{"compound": "Sr4HfV3O12", "space_group": "Im-3m", "method": "r²SCAN", "maximum magnetic moment on an individual atom [μ_B]": 0.79, "magnetization [T]": 0.15, "energy advantage of parallel spin alignment over the best alternative arrangement [meV per magnetic atom]": 16}
{"compound": "Ca8Co3MnGa4As4O12", "space_group": "P-42m", "method": "r²SCAN", "remark": "the magnetic order is undecided", "maximum magnetic moment on an individual atom [μ_B]": 3.15, "magnetization [T]": 0.05, "abs(P(E_F)) [%]": 27}
{"compound": "Zr2RuO6", "space_group": "#14", "method": "r²SCAN", "maximum magnetic moment on an individual atom [μ_B]": 1.09, "magnetization [T]": 0.00, "energy advantage of parallel spin alignment over the best alternative arrangement [meV per magnetic atom]": -28}
{"compound": "NiFeHTeO6", "space_group": "#4", "method": "r2SCAN+U", "maximum magnetic moment on an individual atom [μ_B]": 3.98, "magnetization [T]": 0.00, "energy advantage of parallel spin alignment over the best alternative arrangement [meV per magnetic atom]": -59}